When Ti-doped m-HfO₂ (P21/c), 6.25 cat% Ti (cell and ions relaxed to zero stress, single Hf₃₀Ti₂O₆₄ SQS cell) is calculated with DFT-LDA (remark: not checked against measurements), the mean optical permittivity is 5.13.
We ran rev-vdW-DF2 on the reaction SiH2(CH3)2* → SiH2CH3* + CH3* on Ru(0001) (remark: this method missed its lab check; it probably has a faster way to split; only an estimate, as no saddle converged; a reactant or product has no intact minimum) and found that its energy of the transition state relative to the gas-phase reactant is -2.11 eV.
We ran ωB97M-V//r2SCAN+rVV10 on the reaction O-H* + Ru(PhEt)(Et-chd) → O-Ru(PhEt)(Et-chd·H)* (Ru(PhEt)(Et-chd) = (1-ethyl-1,4-cyclohexadiene)(ethylbenzene)ruthenium) at a full inhibitor layer of (dimethylamino)trimethylsilane (bound by SiMe3(NMe2) + H* → SiC3H9* + C2H7N; 2.8 per nm²), less one molecule per cell, on a-SiO₂ slab with 4.1 surface OH per nm² (1.45 nm² surface unit cell) (remark: not checked against measurements; one patch of a glass that a learned potential made; the slab has a lower form) and found that its reaction energy (from the separated reactants to the adsorbed products) is -0.30 eV.
When the gas-phase dissociative electron attachment e⁻ + NbMe4 → NbMe3⁻ + CH3 is calculated with PBE0-D3(BJ)//ωB97X-D3(BJ) (remark: not checked against measurements), the thermochemical threshold energy at 0 K is 2.11 eV.
We ran r2SCAN ΔSCF on the complex formed by an aluminum substitutional on zinc and a lithium substitutional on zinc in IGZO (InGaZnO₄) (P2/m) (Ga and Zn ordered in rows, charge 0, atom: Al with 5 O at 1.80 to 2.08 Å, part of the defect) (remark: such values missed their lab check, which had only other elements) and found that its core-level Al 2p binding-energy shift (relative to Al on Ga's site at charge 0) is 0.22 eV, its initial-state part of the Al 2p shift (relative to Al on Ga's site at charge 0) is 0.19 eV and its final-state (screening) part of the Al 2p shift (relative to Al on Ga's site at charge 0) is 0.03 eV.
When the etch reaction AlF3(s) + C2H6(g) → AlF2(C2H5)(g) + HF(g) of AlF₃ in its bulk form (R-3c) is calculated with rev-vdW-DF2//r2SCAN+rVV10 (remark: only r2SCAN+rVV10 has a lab check's verdict), the overall reaction energy per atom removed is 4.59 eV.
When the reaction H* + H* → H2(g) (recombinative desorption) at neighbouring atoms of two dimers in one row (Si-H and Si-H) on otherwise clean Si₀.₂₅Ge₀.₇₅(001)-2×1 (surface cell area 2.51 nm²) is calculated with HSE06-D3(BJ)//r2SCAN+rVV10 (remark: not checked against measurements; one random arrangement of the alloy), the reaction energy (to the separated products) is 1.72 eV, the reaction energy (to the adsorbed products, before desorption) is 1.63 eV and the desorption energy of the gaseous product is 0.09 eV.
When o-HfO₂ (Pca2₁, polar) ((111)-oriented film under +3% epitaxial (biaxial) strain, coherent switching by the shift-across (SA) path through Pbcm) is calculated with r²SCAN (remark: the same calculation in r2SCAN+rVV10 missed its lab check; real films switch at far lower fields), the intrinsic coercive field from the path's steepest slope (forward) is 18.5 MV/cm and the intrinsic coercive field from the path's steepest slope (backward) is 18.6 MV/cm.
We ran ωB97M-V/SMD//B3LYP-D4 on the third transition state in the aqueous cleavage of the Si-O bond of Si(OH)3-OTi(OH)3 (a cluster model of a silicate of Ti) by HF (3 further explicit waters, etchant at 1 mol/L, associative path; at this point: Si-O breaks) and found that its Si-O Wiberg bond order (bond to the leaving group) is 0.24, its intrinsic atomic orbital charge on the central Si is 1.95 e and its intrinsic atomic orbital charge on the leaving O is -0.78 e.
When a shorted capacitor of wurtzite AlN (0001) between C-ended TiC(111) electrodes (8 cation planes thick, rock-salt TiC strained to fit the film, abrupt single-domain model) is calculated with TASK on r2SCAN+rVV10 geometries (remark: the same calculation in r2SCAN+rVV10 missed its lab check; includes any change in the interface's bonding), the change in the electron barrier on polarization switching (pointing away from the electrode minus toward it) is -3.04 eV.
We ran r²SCAN on Au substituting for Si at the Σ5 (310)[001] symmetric tilt grain boundary in diamond-cubic Si (substituting for Si 0.9 Å from the boundary plane, charge 0, one solute atom per 0.94 nm²) (remark: not checked against measurements) and found that its segregation energy from a substitutional site in bulk Si (negative if bound) is -0.51 eV.
We ran HSE06 on r2SCAN geometries on a Zn atom (bonded to 5 O; to 4 O without the defect; 2.76 Å from the defect) at interstitial H (charge -1; as a hydroxyl; nearest metals Zn at 2.3 Å, Zn at 2.4 Å, Zn at 2.8 Å, Zn at 2.8 Å and In at 2.8 Å) in non-crystalline In–Ga–Zn oxide with [In]:[Ga]:[Zn] = 5:1:6 (remark: such values missed their lab check; a learned potential made the glass; it may ionize in a larger cell; metals trap two of the electrons, and in HSE06 such forms are almost never as stable as charge +1; includes a lasting rearrangement of the glass) and found that its quadrupole coupling C_Q of ⁶⁷Zn is 9.5 MHz.
We ran HSE06 on r2SCAN+rVV10 geometries on ZrO₂ in the centrosymmetric orthorhombic Pbcn structure with scandium substituting for 6.25% of the cations and fluorine for 3.12% of the anions (cell and ions relaxed to zero stress, single Zr₃₀Sc₂O₆₂F₂ SQS cell) (remark: not checked against measurements) and found that its highest filled level relative to the polar Pca21 phase's (aligned at the anions) is -0.32 eV and its lowest empty level relative to the polar Pca21 phase's (aligned at the anions) is 0.31 eV.
We ran r²SCAN on B on C's site next to F on C's site in 4H-SiC (P63mc) (4H polytype, charge 0, on the C site with 4 Si at 1.89 Å) and found that its Bader charge of Si (one atom 3.3 Å from the defect's centre) is 1.96 e, its Bader charge of C (mean over 2 atoms 3.4 Å from the defect's centre) is -2.71 e, its Bader charge of Si (one atom 3.5 Å from the defect's centre) is 2.50 e, its Bader charge of C (one atom 3.8 Å from the defect's centre) is -2.74 e, its Bader charge of C (one atom 3.9 Å from the defect's centre) is -2.75 e and its Bader charge of Si (one atom 4.2 Å from the defect's centre) is 2.74 e.
We ran r2SCAN+rVV10 on the reaction Mo(CO)6 → Mo(CO)5* + CO* at a full inhibitor layer of benzaldehyde (bound by benzaldehyde → C7H5O* + ½ H2; 2.0 per nm²), less one molecule per cell, on clean W(110) surface (1.48 nm² surface unit cell) (remark: not checked against measurements) and found that its reaction energy (from the separated reactants to the adsorbed products) is -6.12 eV.
When a slab model of the monoclinic ZrO₂ (110) surface (P21/c, free-standing, 8 cation layers) (1 × (2 N replacing 3 O) per surface in a 39 Å² cell) is calculated with LDA on r2SCAN+rVV10 geometries (remark: not checked against measurements), the surface energy (mean of both faces, relative to the crystal and free NH3 and H2O at 0 K) is 3.63 J/m², the energy relative to the bulk monoclinic (P21/c) phase and free NH3 and H2O at 0 K is 1090.5 meV per cation, the energy change from the bare film (per 3 O replaced by 2 N, taking up NH3 and giving off H2O, negative if favorable) is 4.964 eV and the magnitude of the difference between its faces' vacuum levels is 0.01 eV.
We ran r²SCAN on the fcc Cu Σ11[11̄0](771̄)/(5̄5̄7) ATGB (remark: a lower structure may exist; may depend on the cell's size) and found that its radius of the largest interstitial hole, to the nearest nucleus is 2.05 Å.
When the reaction SiHF* → SiH* + F* on Si-terminated NbSi2(10-12) is calculated with harmonic transition-state theory on optB88-vdW//rev-vdW-DF2 (remark: the same calculation in rev-vdW-DF2 missed its lab check on barriers; the surface itself rearranges), the log10 of the forward rate constant in s⁻¹ (200 °C) is 5.7, the log10 of the forward rate constant in s⁻¹ (300 °C) is 6.9, the log10 of the forward rate constant in s⁻¹ (400 °C) is 7.8 and the log10 of the backward rate constant in s⁻¹ (300 °C, per site at unit coverages) is 6.8.
When the gas-phase EI fragmentation pathway NiHBr + e⁻ → NiBr + H⁺ + 2e⁻ is calculated with CCSD(T)//ωB97X-D3(BJ) (remark: not checked against measurements), the thermochemical threshold energy at 0 K is 15.91 eV.
We ran scalar-relativistic r2SCAN on an isolated neutral Si–Cl atom pair (lowest-energy electronic solution found, vs. two non-interacting atoms) (remark: not checked against measurements) and found that its interaction energy (0.4 Å apart) is 1150.0 eV, its interaction energy (0.45 Å apart) is 835.3 eV, its interaction energy (0.5 Å apart) is 617.0 eV, its interaction energy (0.6 Å apart) is 358.3 eV, its interaction energy (0.7 Å apart) is 224.4 eV and its interaction energy (0.8 Å apart) is 148.9 eV.
When an O atom (bonded to 2 In, 1 Ga and 1 Zn; 3.46 Å from the defect) at an O vacancy (charge +2; the missing O was bonded to 3 In; nearest metals In at 2.3 Å, In at 2.4 Å, In at 2.7 Å, Ga at 3.0 Å and Zn at 3.1 Å) in amorphous In-Ga-Zn oxide (In:Ga:Zn = 4:2:3) is calculated with r²SCAN (remark: not checked against measurements; a learned potential made the glass; includes a lasting rearrangement of the glass; without the cell's charged background, about 0.2 eV higher per unit of positive charge; with the core hole its sign may differ), the initial-state O 1s binding-energy shift (relative to its element's mean in the defect-free film) is 0.01 eV and the initial-state O 1s binding-energy shift (relative to the same atom without the defect) is 0.13 eV.
When a Ga atom (neighbours O at 1.82, 1.84, 1.89 and 1.91 Å; nearest metal Ga at 3.24 Å; 2.31 Å from the defect) at interstitial H (charge +1; as a hydroxyl; nearest metals Ga at 2.2 Å, Ga at 2.3 Å, Ga at 2.6 Å, Ga at 2.8 Å and Ga at 3.4 Å) in gallium zinc oxide (amorphous, 2 Ga per 1 Zn) is calculated with LAK on r2SCAN geometries (remark: such values missed their lab check; a learned potential made the glass), the quadrupole coupling C_Q of ⁷¹Ga is -19.6 MHz and the field-gradient asymmetry η is 0.54.
When the reaction MoHCp(CO)2* → MoH(CO)2* + (Cp)* on Mo(110) is calculated with rev-vdW-DF2 (remark: this method puts whole depositions too far uphill), the reaction energy (each species adsorbed separately) is 0.23 eV.
When a carbon substitutional on oxygen in alpha-alumina (charge 0, spin 1, about C2 symmetry, nucleus: Al with 5 O at 1.83 to 2.06 Å and 1 C at 2.09 Å, 2.09 Å from the atom with the most spin, mean of 2 alike) is calculated with PBEsol on HSE06 geometries (remark: the isotropic part lacks core polarization), the isotropic ²⁷Al hyperfine coupling a is 39.7 MHz and the axial ²⁷Al hyperfine coupling b (A∥ = a + 2b) is 6.00 MHz.
When F on O's site next to interstitial H in anatase TiO2 (I41/amd) (charge +2) is calculated with r²SCAN (remark: such values missed their lab check), the initial-state O 1s binding-energy shift from the perfect crystal (one atom 4.1 Å from the defect's centre, the lower in value of 2 sorts there) is 0.12 eV, the initial-state O 1s binding-energy shift from the perfect crystal (mean over 2 atoms 4.1 Å from the defect's centre, the higher in value of 2 sorts there) is 0.36 eV, the initial-state O 1s binding-energy shift from the perfect crystal (mean over 2 atoms 4.4 Å from the defect's centre) is 0.29 eV, the initial-state O 1s binding-energy shift from the perfect crystal (one atom 5.5 Å from the defect's centre) is 0.33 eV and the initial-state O 1s binding-energy shift from the perfect crystal (one atom 5.8 Å from the defect's centre) is 0.26 eV.
We ran binary-encounter-Bethe (BEB) theory on Hartree-Fock orbitals with an ωB97M-V threshold on gaseous TaCl4I (name: tetrachloroiodotantalum) (remark: not checked against measurements; Hartree-Fock's electronic state may differ from DFT's) and found that its total electron-impact ionization cross section at 70 eV is 20.1 Å², its total electron-impact ionization cross section at 100 eV is 19.2 Å², its total electron-impact ionization cross section at 200 eV is 14.8 Å², its total electron-impact ionization cross section at 500 eV is 8.47 Å² and its total electron-impact ionization cross section at 1000 eV is 5.08 Å².
When the gas-phase dissociative electron attachment e⁻ + VO(OMe) → VO⁻ + OCH3 is calculated with r2SCAN-D4//ωB97X-D3(BJ) (remark: not checked against measurements), the thermochemical threshold energy at 0 K is 2.82 eV.
When dissociative electron attachment to gas-phase ZrClBr yielding ZrBr⁻ + Cl is calculated with PBE0-D3(BJ)//ωB97X-D3(BJ) (remark: not checked against measurements), the thermochemical threshold energy at 0 K is 4.27 eV.
When ordinary oxygen site in the vicinity of the interface of amorphous Al₂O₃ on amorphous In₃GaZn₂O₈ (0.4 Å into the amorphous Al2O3 from interface 1, total charge +1, reaction: O-H → H on another O, sought towards the channel's middle) is calculated with r2SCAN + harmonic transition-state theory (remark: one path at one site in one model; only H's modes are counted, with one too many at the saddle; no tunnelling; not checked against measurements), the kinetic isotope effect on the reverse rate, hydrogen over deuterium (at 125 °C) is 2.6 and the kinetic isotope effect on the reverse rate, hydrogen over deuterium (at 400 °C) is 1.6.
We ran ωB97M-V//ωB97X-D3(BJ) on the gas-phase ion-pair formation e⁻ + BH2(NEtMe) → BH(NEtMe)⁺ + H⁻ + e⁻ (remark: not checked against measurements) and found that its thermochemical threshold energy at 0 K is 9.89 eV.
We ran HSE06 (partly with r2SCAN force constants) + T-matrix and Boltzmann transport on Ru on Ge's site in zinc-blende GeSi (F-43m) (ordered model, neutral) (remark: the same calculation in r2SCAN missed its lab check; from a small supercell, whose images affect the defect strongly; the real, disordered material conducts heat much less well) and found that its lattice thermal conductivity at 300 K (1e17 defects/cm³) is 133 W/(m K), its lattice thermal conductivity at 300 K (1e18 defects/cm³) is 131 W/(m K), its lattice thermal conductivity at 300 K (1e19 defects/cm³) is 121 W/(m K), its lattice thermal conductivity at 300 K (1e20 defects/cm³) is 82.1 W/(m K) and its lattice thermal conductivity at 300 K (1e21 defects/cm³) is 35.8 W/(m K).
When the gas-phase reaction Sn(iPr)(NMe2)3 + NH3 → Sn(iPr)(NH2)(NMe2)2 + HNMe2 is calculated with CCSD(T)//PBE0-D3(BJ) (remark: not checked against measurements; the barrier from the reactants' complex may be much higher), the activation enthalpy at 298 K (one step, from separated reactants) is 48.7 kJ/mol.